Computed values

quartz (silica) (space group No. 154), Cu_Si, charge -2, spin 1/2, about C2 symmetry, nucleus: Cu with 4 O at 1.87 to 1.93 Å, part of the defect and with the most spin by PBEsol on HSE06 geometries (remark: not checked against measurements) -> ⁶³Cu quadrupole coupling constant CQ 98.8 MHz